Pt at the Σ5 (310)[001] symmetric tilt grain boundary in fcc Rh, substituting on the most compressed Rh site, one solute atom per 0.91 nm² by r2SCAN (remark: this method missed its lab check) -> energy of the segregated solute minus that of the solute on a substitutional site in bulk Rh 0.04 eV